First-principles data

[r2SCAN] Ca₂BN₂F [Pnma]: crystal density = 2.76 g cm⁻³, energy above the lowest-energy combination of other phases = -20 meV atom⁻¹, cohesive energy = 5.57 eV per atom; vs measured: density = 2.745 g/cm³ (orthorhombic, from X-ray cell)
[vdW-DF3-opt2] WSeS [P-3m1]: crystal density = 8.53 g cm⁻³, energy above the lowest-energy combination of other phases = 10 meV atom⁻¹
[r²SCAN+U] perovskite CrPuO₃: crystal density = 9.97 g cm⁻³, energy above the lowest-energy combination of other phases = -11 meV atom⁻¹; vs measured: density = 9.727 g/cm³ (perovskite, from unit-cell volume)
[r2SCAN] Co4GeO8 [F-43m], no spin: crystal density = 5.75 g cm⁻³, cohesive energy = 4.87 eV per atom